Calculated properties

Formula  Symmetry  Case  Functional  Remark  Calculated widest DOS gap near the Fermi level EF [eV]
tetragonal Ga₂Se₂Te  I4₁md, no. 109  Ti substitutional on Ga, 1/16 substitution  HISS  doubtful  2.561